Simulation summary

crystal, symmetry, case, theory, remark, ionization energy [eV]
AuBiTe, P213, "(001) surface, 10.3 Å film", HSE12s, -, 4.65
SnTe₂(110), Pa3̄, 7.9 Å slab, HSE06, doubtful: this k-mesh is coarse for a metal, 4.62